crystal	symmetry	method	atomic volume [Å³/atom]
TiRh7	Fm-3m	DFT-PBEsol	13.6
Ba2PtThO6	Fm-3m	DFT-HSE06	15.4
ZrInH	P-6m2	DFT-r2SCAN	16.4
BaPd2Sb2	P4/nmm	DFT-r2SCAN	24.6
Li2Zn2Ga3P5	I-4m2	r2SCAN+rVV10	17.7
Rb2SeBr2Cl4	I4/mmm	r2SCAN+rVV10	28.8
GeTe3I2	P-3m1	optB86b-vdW	34.9
ScNb2AlC2	P63/mmc	DFT-r2SCAN	14.0